K3Ru4P4 (I4/mmm) was studied in r2SCAN, where its bulk modulus equals 27 GPa.
BeB₂Te₄ (I4̄) (NSP calculation) was studied in r2SCAN, where its bulk modulus equals 58 GPa.
kotulskite (PdTe) (P63/mmc) was studied in r2SCAN, where its bulk modulus equals 105 GPa.
rock-salt LaAs (Fm-3m) was studied in r2SCAN, where its bulk modulus equals 70 GPa. When LaAs (Fm-3m) is measured, the bulk modulus is 92 GPa.
Within r2SCAN, elpasolite CuKCs₂F₆ is found to have a bulk modulus of 41 GPa.
Au₃Cu₄ (R3̄m) was studied in r2SCAN, where its bulk modulus equals 143 GPa.
M'-YTaO4 (P2/c) (no spin) was studied in r2SCAN, where its bulk modulus equals 156 GPa.
Gd2HfOs6 (R-3m) was studied in r2SCAN, where its bulk modulus equals 238 GPa.